First-principles data

compound & symmetry & functional & V/N [Å^3/atom] \\
\hline
ZrAuZnGa & Pmmm & r2SCAN meta-GGA & 17.3 \\
MgRb$_2$I$_2$Cl$_2$ & I4/mmm, tetragonal & r²SCAN+rVV10 & 33.0 \\
RhAgO$_3$ & Pmma, orthorhombic & r2SCAN meta-GGA & 11.6 \\
Mo2Mn21C6 & Fm-3m & r2SCAN meta-GGA & 10.5 \\